* YRh5SnP2 in P4/mmm, #123: r2SCAN+rVV10 density of states within about 0.4 eV of the Fermi level 0.382 states/eV per atom
* LaCu7O12 in Im-3, #204, Pt dopant on a Cu site (6-fold site), 1 in 14: DFT (r2SCAN) density of states within about 0.4 eV of the Fermi level 0.424 states/eV per atom
* TaW3S5Se3 in Pm, #6: GFN1-xTB (tight binding) density of states within about 0.4 eV of the Fermi level 0.338 states/eV per atom
* Ca2Pt3Sb in R-3m, #166, neutral Sb-on-Pt antisite, 24-atom cell: MS2 density of states within about 0.4 eV of the Fermi level 0.391 states/eV per atom
* La2Au3AgSi4 in P-4m2, #115: hybrid DFT (HSE06) density of states within about 0.4 eV of the Fermi level 0.256 states/eV per atom
* BaNbP2O8 in P-3m1, #164, Si dopant on a P site, 1 in 6: DFT (PBEsol) density of states within about 0.4 eV of the Fermi level 0.332 states/eV per atom
* nickel monoboride in Pnma, #62: DFT (r2SCAN) density of states within about 0.4 eV of the Fermi level 0.392 states/eV per atom, shear modulus (Hill average) 122.8 GPa, Young's modulus (Hill average) 320.6 GPa, Poisson's ratio (Hill average) 0.305, longitudinal speed of sound in a polycrystal 7.757 km/s, transverse speed of sound in a polycrystal 4.106 km/s
* Nb4MoCN4 in P3m1, #156, neutral C monovacancy, 40-atom cell: DFT-LDA density of states within about 0.4 eV of the Fermi level 0.307 states/eV per atom
* Sc4SbBi3 in P2/c, #13, Pb dopant on a Sc site (next to 5 Bi and 1 Sb), 12.5% Pb: DFT (PBEsol) density of states within about 0.4 eV of the Fermi level 0.317 states/eV per atom
* TiAl6 in C2/m: vdW-DF-C09 density of states within about 0.4 eV of the Fermi level 0.642 states/eV per atom
* Sr4Fe3IrSi4 in P-4m2, #115, neutral Fe monovacancy (site 3 of 3), 24-atom cell: hybrid DFT (HSE06) density of states within about 0.4 eV of the Fermi level 0.539 states/eV per atom
* Ti2MnRh2AuGa2 in P-4m2, #115: DFT (r2SCAN) density of states within about 0.4 eV of the Fermi level 0.404 states/eV per atom
* V2Pt9Ag in P4/mmm, #123, Ni dopant on a Pt site (site 1 of 4), 1 in 18: DFT (r2SCAN) density of states within about 0.4 eV of the Fermi level 0.867 states/eV per atom, spin polarisation near the Fermi level 19.06 %, largest spin moment on one atom 1.335 μB
* Ba3Au2Zn2P4 in P-3m1, #164, Al dopant on a Zn site, 1 in 8: DFT (PBEsol) density of states within about 0.4 eV of the Fermi level 0.252 states/eV per atom
* Sr2Au4Ge3As in P-4m2, #115, neutral Au monovacancy (site 1 of 3), 30-atom cell: rev-vdW-DF2 density of states within about 0.4 eV of the Fermi level 0.394 states/eV per atom
* Zr2Nb2C3 in R-3m, neutral Nb-on-Zr antisite, 28-atom cell: r2SCAN+SOC density of states within about 0.4 eV of the Fermi level 0.491 states/eV per atom
* V6CrRu in P4/mmm: DFT-LDA density of states within about 0.4 eV of the Fermi level 1.074 states/eV per atom
* MoSi2-type Cr2Al, Ti dopant on a Cr site, 1 in 18: r2SCAN+rVV10 density of states within about 0.4 eV of the Fermi level 0.715 states/eV per atom
* In3Ti2SnO6 in C2/m: hybrid DFT (HSE06) (remark: doubtful: the cell isn't fully relaxed) density of states within about 0.4 eV of the Fermi level 0.151 states/eV per atom, spin polarisation near the Fermi level 52.72 %, highest zone-centre vibration of the computed cell 600.9 cm⁻¹, largest spin moment on one atom 0.955 μB, energy of mixing from InSnO2 and InTiO2 in the R-3m structure -113.6 meV/atom
* indium antimonide-IV in Cmcm, #63, W dopant on an In site (site 1 of 2), 1 in 12: MS-PBEl (remark: doubtful: the cells may differ in a second way, such as a distortion that only some of them made, so their differences needn't come from the stated change) density of states within about 0.4 eV of the Fermi level 0.446 states/eV per atom
* 4Hb-tantalum disulfide in P63/mmc, #194, Mg dopant on a Ta site (site 1 of 2), 1 in 12: DFT (r2SCAN) density of states within about 0.4 eV of the Fermi level 0.434 states/eV per atom
* Mg4Ta3MnN8 in R-3m, #166, neutral Mg monovacancy (site 2 of 2), 32-atom cell: r2SCAN+rVV10 density of states within about 0.4 eV of the Fermi level 0.179 states/eV per atom, spin polarisation near the Fermi level 39.69 %, net spin moment of the cell 9.099 μB, largest spin moment on one atom 3.940 μB
* LaCu6In6 in C2/m, #12: HSE12 density of states within about 0.4 eV of the Fermi level 0.206 states/eV per atom
* CaLa3Te4 in P63/mmc: HSE03 density of states within about 0.4 eV of the Fermi level 0.468 states/eV per atom, shear modulus (Hill average) 19.43 GPa, Young's modulus (Hill average) 51.80 GPa, elastic constant C11 68.66 GPa, elastic constant C12 37.50 GPa, elastic constant C13 45.01 GPa
* NiZn6 in Cmcm, neutral Zn vacancy (next to 2 Ni and 7 Zn), 28-atom cell: rVV10 density of states within about 0.4 eV of the Fermi level 0.319 states/eV per atom
* Y3AuAl3Ge2 in P31m, #157, Hf dopant on an Y site, 1 in 9: MS-B86bl density of states within about 0.4 eV of the Fermi level 0.454 states/eV per atom
* LiSr3Ru2O9 in P-3, #147: hybrid DFT (HSE06) density of states within about 0.4 eV of the Fermi level 0.413 states/eV per atom
* NbPtSeSTe2, sheet: WC density of states within about 0.4 eV of the Fermi level 0.515 states/eV per atom
* Y3Pd12Ag in P4/mmm, #123, neutral Pd monovacancy (site 1 of 5), 32-atom cell: DFT-LDA density of states within about 0.4 eV of the Fermi level 0.710 states/eV per atom
* Sc2NiGa in P4/mmm, neutral Ni vacancy, 32-atom cell: DFT (r2SCAN) density of states within about 0.4 eV of the Fermi level 0.583 states/eV per atom
* Ti6PtIn in Pm-3, neutral O interstitial, 32-atom cell: DFT (PBEsol) density of states within about 0.4 eV of the Fermi level 1.105 states/eV per atom
* CrS2 in Pa-3, Cl substituting for S, 12.5% Cl: vdW-DF2 density of states within about 0.4 eV of the Fermi level 0.308 states/eV per atom, spin polarisation near the Fermi level 33.56 %, net spin moment of the cell 9.083 μB, largest spin moment on one atom 2.624 μB